formula & space group & system & theory & result \\
\hline
SnSi₂Ge₃ & Pmn2₁, no. 31 & substitutional Al impurity at the Si site (Al_Si) (site 1 of 2), 1 of 8 replaced & r²SCAN & lattice parameter a 4.056 Å; b lattice parameter 12.18 Å; c 5.761 Å; mean distance between the dopant and its 4 nearest neighbours 2.462 Å; relative change in volume per atom 0.874 % \\
Ti₂CN & R3̄m, no. 166 & substitutional O impurity at the C site (O_C), with 14.3% oxygen & GGA-PBEsol & lattice parameter a 3.001 Å; c 14.72 Å; mean distance between the dopant and its 6 nearest neighbours 2.188 Å; relative change in volume per atom -0.204 % \\
SbPbBiO₆ & P312, no. 149 & - & r²SCAN & lattice parameter a 5.473 Å; c 5.345 Å \\
MoRuAl₄ & Cmmm, no. 65 & substitutional In impurity at the Al site (In_Al) (next to 9 Al, 2 Mo and 3 Ru), 1 of 24 replaced & GGA-PBE & lattice parameter a 4.566 Å; b lattice parameter 8.592 Å; c 4.576 Å; mean distance between the dopant and its 14 nearest neighbours 2.938 Å; relative change in volume per atom 1.429 % \\